First-principles data

As measured, Ta2O5 (β) has a formation enthalpy of -489 kcal/mol (powder, 298.15 K, combustion bomb calorimetry). We ran PBEsol on Ta2O5 (space group Cmmm) and found that its energy of formation is -2.9 eV per atom.
When Ge2Sb2Se2Te3 (space group Cm) is calculated with SevenNet-0 (machine-learned potential), the energy of formation is -0.1 eV per atom.